Simulation summary

WC gives monoclinic Pd$_{4}$AuSn(110) in No. 12 (14.2 Å thick film) an electronic density of states near the Fermi level (within about 0.2 eV) of 0.482 states/eV per atom.
r²SCAN+rVV10 predicts that monoclinic MgMn$_{2}$Cl$_{6}$ in No. 12 (remark: not the ground state) has a magnetization M of 1.11 Bohr magnetons per atom.
r²SCAN predicts that a neutral Au-on-Sb antisite in Ba2AuSb in Fm-3m (32-atom cell) has a mean outward relaxation of the nearest neighbours around the defect of -0.022 Å and a maximum host-atom displacement of 0.184 Å.
r²SCAN gives YScCu2 in P4/mmm a cell volume per atom of 18.8 Å3/atom.
HISS gives rhombohedral SrCaNCl(11-20) in No. 160 (3.7 Å thick film) a theoretical smallest direct gap of 1.937 eV.
r²SCAN+rVV10 predicts that Sb substituting for Au in NbAu2 in P6/mmm (1 in 18) (remark: doubtful: it includes the strain energy of another functional's geometry) has a substitutional energy of 1.59 eV.
MS2 predicts that As substituting for Ge in Si4C3Ge in Amm2 (1 in 4) has an electronic density of states near the Fermi level (within about 0.4 eV) of 0.101 states/eV per atom.
r²SCAN gives tetragonal LaRuGe$_{3}$(100) in No. 107 (6.6 Å thick film) an electron work function of 4.01 eV.
HSE predicts that arsenic incorporated on the bismuth sublattice (AsBi) (site 2 of 2) in rhombohedral SrBi$_{2}$HfO$_{6}$ in No. 146 (sublattice concentration 1/6) has an a of 6.072 Å, a c lattice constant of 16.09 Å and a ΔV/V (per-atom volumes) of 8.046 %.
r²SCAN gives orthorhombic Fe$_{2}$CoNi(110) in No. 47 (6.1 Å thick film) an electronic density of states near the Fermi level (within about 0.2 eV) of 0.982 states/eV per atom, a spin polarisation of the electronic states near the Fermi level of -74.54 % and a largest on-site spin moment of 2.982 μB.
HSE predicts that the neutral selenium vacancy (VSe) (site 1 of 4) in monoclinic HfSnPt$_{2}$Se$_{8}$ in No. 12 (24 atoms per supercell, pure elements as reference) (remark: doubtful: it includes the strain energy of another functional's geometry) has a ΔE$_{f}$ of 2.11 eV.
r²SCAN+SOC gives the neutral rhenium vacancy (VRe) in LiNbO3-type LiReO$_{3}$ (40 atoms per supercell, pure elements as reference) (remark: doubtful: it includes the strain energy of another functional's geometry) a ΔE$_{f}$ of 0.91 eV.